Simulation summary

the reaction PH* → H* + P* on Si-terminated Mo3Si(110)
functional: harmonic transition-state theory on optB88-vdW//rev-vdW-DF2
remark: the same calculation in rev-vdW-DF2 missed its lab check on barriers
log10(k1/s⁻¹), forward step, T = 200 °C: 11.5
log10(k1/s⁻¹), forward step, T = 300 °C: 11.9
log10(k1/s⁻¹), forward step, T = 400 °C: 12.1
log10 of the reverse rate constant in s⁻¹ at 300 °C, per site at unit coverages: 11.5

elementary step MoNF4* → MoF4* + N* over Mo/N-terminated β-Mo2N(001)
functional: harmonic transition-state theory on r²SCAN+rVV10//rev-vdW-DF2
remark: the same calculation in rev-vdW-DF2 missed its lab check on barriers; may include the slab's own magnetism
log10(k1/s⁻¹), forward step, T = 200 °C: -1.6
log10(k1/s⁻¹), forward step, T = 300 °C: 1.0
log10(k1/s⁻¹), forward step, T = 400 °C: 2.9
log10 of the reverse rate constant in s⁻¹ at 300 °C, per site at unit coverages: -3.6

splitting of surface-bound HF into fluorine and hydrogen adatoms on the (0001) face of ruthenium precovered with 9.8 oxygen atoms per square nanometer, supercell area of 1.02 nm²
functional: harmonic transition-state theory on rev-vdW-DF2
remark: this method missed its lab check on clean surfaces' barriers
log10(k1/s⁻¹), forward step, T = 200 °C: 4.4
log10(k1/s⁻¹), forward step, T = 300 °C: 5.9
log10(k1/s⁻¹), forward step, T = 400 °C: 6.9
log10 of the reverse rate constant in s⁻¹ at 300 °C, per site at unit coverages: 7.2
log10 of the reactive sticking coefficient at 300 °C, neglecting site blocking by the layer: -5.8

the reaction Co(acac)2* + H* → Co(acac)* + Hacac* on Si-terminated CoSi2(111), Hacac: acetylacetone (enol), acac: acetylacetonate
functional: harmonic transition-state theory on RPBE//rev-vdW-DF2
remark: a lower path, on which other bonds change too, may exist; only an estimate, as no saddle converged
log10 of the site-normalized forward rate constant in s⁻¹ at unit coverages, 200 °C: 10.3
log10 of the site-normalized forward rate constant in s⁻¹ at unit coverages, 300 °C: 11.3
log10 of the site-normalized forward rate constant in s⁻¹ at unit coverages, 400 °C: 12.0
log10 of the reverse rate constant in s⁻¹ at 300 °C, per site at unit coverages: 4.9

reaction Ir(hfac)(CO)2* + O* → Ir(CF3C(O)CC(CF3)O)(CO)2* + OH* on Ir(111), hfac: hexafluoroacetylacetonate
functional: harmonic transition-state theory on optB88-vdW//rev-vdW-DF2
remark: the same calculation in rev-vdW-DF2 missed its lab check on barriers
log10 of the site-normalized forward rate constant in s⁻¹ at unit coverages, 200 °C: -2.2
log10 of the site-normalized forward rate constant in s⁻¹ at unit coverages, 300 °C: 0.5
log10 of the site-normalized forward rate constant in s⁻¹ at unit coverages, 400 °C: 2.4
log10 of the reverse rate constant in s⁻¹ at 300 °C, per site at unit coverages: 2.4

reaction C2H2* → 2 CH* on N-terminated ε-TaN(10-11)
functional: harmonic transition-state theory on rev-vdW-DF2
remark: this method missed its lab check on barriers; a much lower path may exist
log10(k1/s⁻¹), forward step, T = 200 °C: -10.7
log10(k1/s⁻¹), forward step, T = 300 °C: -6.5
log10(k1/s⁻¹), forward step, T = 400 °C: -3.5
log10 of the reverse rate constant in s⁻¹ at 300 °C, per site at unit coverages: -10.8
log10 of the fraction of gas-phase collisions with the surface that lead to reaction at 300 °C: 0.0

the reaction cyclo[C(O)CH2CHCHCHCHCH2CH]* → cyclo[C(O)CH2CHCHCHCHCHCH]* + H* on Cu(111)
functional: harmonic transition-state theory on r²SCAN+rVV10//rev-vdW-DF2
remark: the same calculation in rev-vdW-DF2 missed its lab check on barriers
log10(k1/s⁻¹), forward step, T = 200 °C: 4.4
log10(k1/s⁻¹), forward step, T = 300 °C: 6.0
log10(k1/s⁻¹), forward step, T = 400 °C: 7.1
log10 of the reverse rate constant in s⁻¹ at 300 °C, per site at unit coverages: 4.2

Rh(CH2CHCH2)3(a) → Rh(CH2CHCH2)2(CH2CHCH)(a) + H(a) on the Rh(111) surface with a preadsorbed oxygen density of 5.1 atoms/nm², supercell area of 1.57 nm²
functional: harmonic transition-state theory on r²SCAN+rVV10//rev-vdW-DF2
remark: the same calculation in rev-vdW-DF2 missed its lab check on clean surfaces' barriers; the slab's lower magnetic state isn't used; may be too fast, as any rise to the separated fragments isn't counted
log10(k1/s⁻¹), forward step, T = 200 °C: 6.2
log10(k1/s⁻¹), forward step, T = 300 °C: 7.3
log10(k1/s⁻¹), forward step, T = 400 °C: 8.2

the reaction HfNBr* + H* → HfN* + HBr* on Hf/N-terminated HfN(100)
functional: harmonic transition-state theory on r²SCAN+rVV10//rev-vdW-DF2
remark: the same calculation in rev-vdW-DF2 missed its lab check on barriers; the program warned about an electronic state; freeing the products takes more than this barrier; only an estimate, as no saddle converged; a reactant or product has no intact minimum
log10 of the site-normalized forward rate constant in s⁻¹ at unit coverages, 200 °C: -24.9
log10 of the site-normalized forward rate constant in s⁻¹ at unit coverages, 300 °C: -18.2
log10 of the site-normalized forward rate constant in s⁻¹ at unit coverages, 400 °C: -13.4

Cl-transfer step from adsorbed BHCl2 to the W(110) surface, BHCl2* → BHCl* + Cl*
functional: harmonic transition-state theory on optB88-vdW//rev-vdW-DF2
remark: the same calculation in rev-vdW-DF2 missed its lab check on barriers
log10(k1/s⁻¹), forward step, T = 200 °C: 12.2
log10(k1/s⁻¹), forward step, T = 300 °C: 12.4
log10(k1/s⁻¹), forward step, T = 400 °C: 12.5
log10 of the reverse rate constant in s⁻¹ at 300 °C, per site at unit coverages: 3.9
log10 of the fraction of gas-phase collisions with the surface that lead to reaction at 300 °C: 0.0

decomposition of CO2* into CO* and O* over the Mo/Si-terminated (110) facet of MoSi2 in its tetragonal phase
functional: harmonic transition-state theory on r²SCAN+rVV10//rev-vdW-DF2
remark: the same calculation in rev-vdW-DF2 missed its lab check on barriers
log10(k1/s⁻¹), forward step, T = 200 °C: 9.9
log10(k1/s⁻¹), forward step, T = 300 °C: 10.6
log10(k1/s⁻¹), forward step, T = 400 °C: 11.0
log10 of the reverse rate constant in s⁻¹ at 300 °C, per site at unit coverages: -2.0
log10 of the fraction of gas-phase collisions with the surface that lead to reaction at 300 °C: 0.0

reaction RuCl* → Ru* + Cl* on Al-terminated RuAl(100) precovered with 5.6 CH3 per nm², supercell area of 1.07 nm²
functional: harmonic transition-state theory on RPBE//rev-vdW-DF2
log10(k1/s⁻¹), forward step, T = 200 °C: 12.1
log10(k1/s⁻¹), forward step, T = 300 °C: 12.2
log10(k1/s⁻¹), forward step, T = 400 °C: 12.3
log10 of the reverse rate constant in s⁻¹ at 300 °C, per site at unit coverages: 9.7

reaction Ni(tmeda)Cl2* + BH2* → Ni(tmeda)Cl* + BH2Cl* on Ni(111), tmeda: tetramethylethylenediamine
functional: harmonic transition-state theory on optB88-vdW//rev-vdW-DF2
remark: the same calculation in rev-vdW-DF2 missed its lab check on barriers; the path may rise further; the barrier may be far too high, as the path may not begin at the reactant's lowest pose; only an estimate, as no saddle converged
log10 of the site-normalized forward rate constant in s⁻¹ at unit coverages, 200 °C: 8.9
log10 of the site-normalized forward rate constant in s⁻¹ at unit coverages, 300 °C: 9.5
log10 of the site-normalized forward rate constant in s⁻¹ at unit coverages, 400 °C: 9.9
log10 of the reverse rate constant in s⁻¹ at 300 °C, per site at unit coverages: 3.9

CCCHCHCCO* → CCHCHCC* + CO* on Mo(111)
functional: harmonic transition-state theory on optB88-vdW//rev-vdW-DF2
remark: the same calculation in rev-vdW-DF2 missed its lab check on barriers; the saddle has no imaginary mode on a rigid slab
log10(k1/s⁻¹), forward step, T = 200 °C: 6.3
log10(k1/s⁻¹), forward step, T = 300 °C: 7.6
log10(k1/s⁻¹), forward step, T = 400 °C: 8.4

CoCl2 + H → CoCl + HCl reaction with all species adsorbed on Co/Si-terminated CoSi(100)
functional: harmonic transition-state theory on r²SCAN+rVV10//rev-vdW-DF2
remark: the same calculation in rev-vdW-DF2 missed its lab check on barriers; the energy of spin polarization is rev-vdW-DF2's; the slab's lower magnetic state isn't used
log10 of the site-normalized forward rate constant in s⁻¹ at unit coverages, 200 °C: -5.0
log10 of the site-normalized forward rate constant in s⁻¹ at unit coverages, 300 °C: -1.6
log10 of the site-normalized forward rate constant in s⁻¹ at unit coverages, 400 °C: 0.7
log10 of the reverse rate constant in s⁻¹ at 300 °C, per site at unit coverages: 11.0

elementary step SiClI* + * → SiCl* + I* on tetragonal WSi2(112) with Si termination
functional: harmonic transition-state theory on r²SCAN+rVV10//rev-vdW-DF2
remark: the same calculation in rev-vdW-DF2 missed its lab check on barriers; the saddle is mainly another motion than the bond's breaking
log10(k1/s⁻¹), forward step, T = 200 °C: 11.3
log10(k1/s⁻¹), forward step, T = 300 °C: 11.5
log10(k1/s⁻¹), forward step, T = 400 °C: 11.6
log10 of the reverse rate constant in s⁻¹ at 300 °C, per site at unit coverages: 8.6